First-principles data

compound  symmetry  case  method  remark  result
splitting of surface-bound SiIN(CH3)2 into surface-bound N(CH3)2 and SiI on the Si-terminated (210) face of HfSi (b shortest, a longest)  -  -  r²SCAN+rVV10//rev-vdW-DF2  not checked against measurements  reaction energy E_rxn, non-interacting separate adsorbates 0.59 eV
zinc(II) oxide  -  substitutional Ag on the Zn site (Ag_Zn), 1×10²⁰ cm⁻³ of defects in the -1 charge state, neglecting phonon-carrier scattering  PBEsol (partly with r²SCAN force constants) + T-matrix and Boltzmann transport  the same calculation in r2SCAN missed its lab check on dopants that give free carriers; the defect's scattering is probably a little low; rough, as an atom is too loosely held to be harmonic  lattice thermal conductivity perpendicular to the c axis at room temperature 23.2 W/m·K; κph(300 K) along c 28.6 W/m·K
h-boron nitride  P6_3/mmc, no. 194  P in an interstitial position (P_i)  r²SCAN+rVV10 with HSE06 band edges  a lower state may be missing; a further charge may be stable  lowest thermodynamically stable charge state -3 e
nickel monoaluminide  Pm-3m, no. 221  Sb randomly substituted for Al, concentration 24% on the aluminum sublattice, 11.8 per 100 sites overall  PBEsol  a cell changed shape, which a film might not allow  typical dNN(Sb–Sb) 3.16 angstrom; typical interatomic distance from antimony to the closest aluminum atom 2.90 angstrom; typical interatomic distance from antimony to the closest nickel atom 2.55 angstrom; typical dNN(Al–Al) 2.81 angstrom; typical interatomic distance from aluminum to the closest nickel atom 2.44 angstrom; typical dNN(Ni–Ni) 2.77 angstrom
gaseous HfF4(PH3)  -  name: tetrafluoro(phosphine)hafnium  binary-encounter-Bethe (BEB) theory on G0W0 levels//ωB97X-D3(BJ)  not checked against measurements  peak total electron-impact ionisation cross-section 12.6 Å²; electron energy E_max at peak ionization cross section 98 eV
Ti-site Ga in amorphous Ti42Si8N50  -  mean across local environments, one per site  PBEsol on r²SCAN geometries  not checked against measurements; a learned potential made the glass; only 2 sites gave a value; sites were chosen for an easy hop of the host's atom  binding energy of the solute–V_Ti pair at neighbouring sites (positive = bound) 0.12 eV
B-niobia  -  substitutional Bi on the Nb site (Bi_Nb)  r2SCAN  -  shortest Bi–O separation, defect charge +1 2.05 angstrom; displacement of Bi from the lattice site in charge state +1 0.15 angstrom; shortest Bi–O separation, defect charge 0 2.02 angstrom; displacement of Bi from the lattice site in charge state 0 0.08 angstrom; shortest Bi–O separation, defect charge -2 2.14 angstrom; displacement of Bi from the lattice site in charge state -2 0.10 angstrom
ditantalum nitride  P-31m, no. 162  substitutional Y on the Ta site (Y_Ta), chemical-potential range limited by precipitation of the pure elements or by vacancies forming spontaneously, without other compounds as competing phases  RPBE on r²SCAN geometries  not checked against measurements  dissolution energy of Y from bulk Y (Ta-rich) 0.50 eV; dissolution energy of Y from bulk Y (N-rich) -0.67 eV
bare monoclinic HfO2(001) substrate  -  ordered monolayer of the carboxylic acid C7H5F9O2 (R-COOH → RCOO* + H*, R = 1H,1H,2H,2H-perfluorohexyl, H* on a surface anion), 1.9 molecules/nm², 1 per cell  rev-vdW-DF2  includes a rearrangement of the surface  N_gauche in the tails 0 per cell; average number of bonds to the surface 2 per molecule; average O–Hf bond length (molecule–surface) 2.17 angstrom
pre-reaction complex for the gas-phase abstraction reaction Ga(CH3)3 + CF3 → Ga(CH2)(CH3)2 + CHF3  -  doublet spin state  ωB97M-V//ωB97X-D3(BJ)  not checked against measurements  enthalpy minus the summed enthalpies of the isolated reactants, all at 298 K -11.8 kJ/mol
amorphous ternary oxide containing gallium and zinc in a mole ratio of 1 to 2  -  O atom (bonded to 1 Ga and 3 Zn; 2.77 Å from the defect) at an O vacancy holding one H (charge -1; as H on metal; the missing O was bonded to 4 Zn; nearest metals Zn at 1.7 Å, Zn at 2.0 Å, Zn at 2.3 Å, Zn at 2.7 Å and Zn at 3.3 Å)  LAK on r²SCAN geometries  such values missed their lab check; a learned potential made the glass; it may ionize in a larger cell; metals trap two of the electrons, and in HSE06 such forms are almost never as stable as charge +1; includes a lasting rearrangement of the glass  ¹⁷O quadrupolar coupling constant C_Q -3.94 MHz
InGaZnO4 (amorphous)  -  O atom (neighbours Ga at 1.89 Å (which has 4 O), Zn at 1.91 Å (3 O), Zn at 2.09 Å (4 O), In at 2.33 Å (4 O); 3.5 Å from the defect) at an O vacancy holding one H (charge -1; as H on metal; the missing O was bonded to 3 In; nearest metals In at 1.7 Å, In at 1.8 Å, In at 2.2 Å, Zn at 3.1 Å and In at 3.2 Å)  HSE06 on r²SCAN geometries  such values missed their lab check; a learned potential made the glass; it may ionize in a larger cell; metals trap two of the electrons, and in HSE06 such forms are almost never as stable as charge +1  ¹⁷O quadrupolar coupling constant C_Q 3.07 MHz; asymmetry ηQ of the quadrupole coupling tensor 0.21